Simulation summary

YScAlIn₃Te₆ (C2), C2 ordered phase, 47% dissimilar pairs by PET-OMat-S (machine-learned potential) → energy relative to the C2 ordering with 40% unlike pairs 19.21 meV atom⁻¹